hybrid DFT (HSE06) gives CdGeO3 ilmenite in R-3 a theoretical electronic band gap of 3.36 eV.